Simulation summary

compound	space group	system	theory	remark	result
RhSb2	P21/c	at 300 K	DFT (r2SCAN)	-	frequency below which heat is carried (50%) 60 cm-1; frequency below which heat is carried (90%) 143 cm-1
hafnium zirconium nickel arsenide Hf<sub>2</sub>ZrNi<sub>4</sub>As<sub>4</sub>	Pm	temperature: 300 K	DFT (r2SCAN)	metallic, and in good metals electrons carry most of the heat; the lattice part leaves out scattering by electrons, so may be too high	lattice thermal conductivity within one 100 nm grain (a) 2.0 W/(m K); lattice thermal conductivity within one 100 nm grain (b) 3.5 W/(m K); lattice thermal conductivity within one 100 nm grain (c) 2.8 W/(m K)